Calculated properties

crystal & method & remark & result \\
\hline
Fmmm Rb2P3(011) on P-4m2 InGaSb2(001) [zincblende (100)] & r2SCAN+rVV10 & - & interfacial work of separation 0.637 J m-2; minimum distance across the interface d_min 2.61 Å; dipole-induced potential shift at the interface -2.12 eV \\
Sr₂PdO₃(001) [Immm] deposited on Rb₂O(111) [Fm3̄m] & r2SCAN+rVV10 & - & interfacial work of separation 0.478 J m-2; minimum distance across the interface d_min 2.69 Å; dipole-induced potential shift at the interface 1.12 eV \\
ZrH₂(101) [I4/mmm] deposited on TaN(100) [Fm3̄m] & r2SCAN+rVV10 & - & interfacial work of separation 2.58 J m-2; minimum distance across the interface d_min 1.98 Å; ΔΦ (film relative to the substrate) 0.494 eV \\
NbN(100) [Fm3̄m] deposited on MoS₂(0001) [R3m] & r2SCAN+rVV10 & this method failed a lab check: work of separation & interfacial work of separation 0.885 J m-2 \\
Fd-3m SrPd2(100) on R-3m RbLaS2(10-14) & r2SCAN+rVV10 & this method failed a lab check: work of separation & interfacial work of separation 0.968 J m-2 \\
HfB₂(0001) [P6/mmm] deposited on MnPt(101) [P4/mmm] & r2SCAN+rVV10 & - & interfacial work of separation 4.41 J m-2; minimum distance across the interface d_min 2.61 Å; ΔΦ (film relative to the substrate) -0.222 eV \\
Pmmn Cu3Sn(001) on I4/mmm MoSi2(001) & r2SCAN+rVV10 & - & interfacial work of separation 2.16 J m-2; minimum distance across the interface d_min 2.37 Å; ΔΦ (film relative to the substrate) -0.0258 eV \\
LaCuOSe(101) [P4/nmm] deposited on AlN(101̄0) [P6₃mc] & r2SCAN+rVV10 & - & interfacial work of separation 1.18 J m-2; minimum distance across the interface d_min 1.75 Å; dipole-induced potential shift at the interface -1.34 eV \\
YSi₂(001) [I4₁/amd] deposited on CdS(110) [F4̄3m] & r2SCAN+rVV10 & this method failed a lab check: work of separation & interfacial work of separation 0.740 J m-2 \\
P63/mmc Sr(10-10) on Im-3m Nb(110) & r2SCAN+rVV10 & - & interfacial work of separation 1.73 J m-2; minimum distance across the interface d_min 3.03 Å; ΔΦ (film relative to the substrate) -2.07 eV \\
Fm-3m YSb(100) on Im-3m W(100) & r2SCAN+rVV10 & - & interfacial work of separation 3.73 J m-2; minimum distance across the interface d_min 2.89 Å; ΔΦ (film relative to the substrate) -0.396 eV \\
Ni₃Si(100) [Pm3̄m] deposited on HfO₂(101̄) [P2₁/c] & r2SCAN+rVV10 & this method failed a lab check: work of separation & interfacial work of separation 1.79 J m-2 \\
Pt₂Si(100) [I4/mmm] deposited on Ba₃V₂O₈(0001) [R3̄m], coincidence cell 4 & r2SCAN+rVV10 & this method failed a lab check: work of separation & interfacial work of separation 0.391 J m-2 \\
C(0001) [P6₃/mmc] deposited on Ba₃Nb₂O₈(0001) [R3̄m] & r2SCAN+rVV10 & this method failed a lab check: work of separation & interfacial work of separation 0.324 J m-2 \\
LaCd(100) [Pm3̄m] deposited on ZnIn₂Te₄(100) [I4̄] & r2SCAN+rVV10 & this method failed a lab check: work of separation & interfacial work of separation 2.09 J m-2 \\
TlBr(110) [Pm3̄m] deposited on SnO₂(110) [P4₂/mnm] & r2SCAN+rVV10 & - & interfacial work of separation 0.829 J m-2; minimum distance across the interface d_min 2.37 Å; dipole-induced potential shift at the interface -1.58 eV \\
ScAs(100) [Fm3̄m] deposited on Cs₂PtC₂(101̄0) [P3̄m1] & r2SCAN+rVV10 & this method failed a lab check: work of separation & interfacial work of separation 0.378 J m-2 \\
NbSe₃(001) [P2₁/m] deposited on TiSi(001) [Pnma], coincidence cell 3 & r2SCAN+rVV10 & - & interfacial work of separation 1.38 J m-2; minimum distance across the interface d_min 2.32 Å; ΔΦ (film relative to the substrate) 0.520 eV \\
Fm-3m Pt(111) on C2/m HgCdO2(100), fit 2 & r2SCAN+rVV10 & this method failed a lab check: work of separation & interfacial work of separation 1.56 J m-2 \\
K₂Pt(110) [Fm3̄m] deposited on As₂Se₃(010) [P2₁/c] & r2SCAN+rVV10 & - & interfacial work of separation 0.746 J m-2; minimum distance across the interface d_min 2.36 Å; dipole-induced potential shift at the interface -1.98 eV \\
CuAlO₂(101̄0) [P6₃/mmc] deposited on KZnF₃(100) [Pm3̄m] & r2SCAN+rVV10 & - & interfacial work of separation 1.05 J m-2; minimum distance across the interface d_min 1.87 Å; dipole-induced potential shift at the interface 1.21 eV \\
Rh(100) [Fm3̄m] deposited on TiSi(210) [Pnma], coincidence cell 4 & r2SCAN+rVV10 & - & interfacial work of separation 4.90 J m-2; minimum distance across the interface d_min 2.19 Å; ΔΦ (film relative to the substrate) 0.693 eV \\
Fm-3m CaO(100) on P-4m2 AlInP2(100) [zincblende (110)] & r2SCAN+rVV10 & - & interfacial work of separation 0.760 J m-2; minimum distance across the interface d_min 1.83 Å; dipole-induced potential shift at the interface -2.90 eV \\
Pnma Tl2BeF4(100) on Cmcm Ta3N5(110) & r2SCAN+rVV10 & - & interfacial work of separation 0.919 J m-2; minimum distance across the interface d_min 2.17 Å; dipole-induced potential shift at the interface -1.41 eV \\